Computed values

According to r2SCAN on HSE06 geometries, the O-Sc pair (O_{C}–Sc_{Si}) in 4H-CSi (4H polytype, charge 0, spin 1/2, on the hexagonal site of C and the quasi-cubic site of Si, about C1 symmetry, nucleus: C with 4 Si at 1.86 to 1.89 Å, 1.86 Å from the atom with the most spin, the lower in isotropic coupling's size of 2 such) (remark: in a test radical the isotropic part was over 25% off the all-electron value) has an isotropic ¹³C hyperfine coupling constant of 26.3 MHz and a dipolar part of the ¹³C hyperfine interaction, (A∥ − A_iso)/2 of 5.35 MHz.
According to DD-PBE0 on HSE06 geometries, a Be substitutional (Be_{C}) in diamond (C) (charge +1, spin 3/2, about Td symmetry, nucleus: C with 4 C at 1.51 to 1.55 Å, 2.53 Å from the atom with the most spin, mean of 12 alike) has an isotropic ¹³C hyperfine coupling constant of -1.76 MHz, a dipolar part of the ¹³C hyperfine interaction, (A∥ − A_iso)/2 of 1.24 MHz and a site spin magnetisation (Voronoi-cell integration) of 0.026 electrons.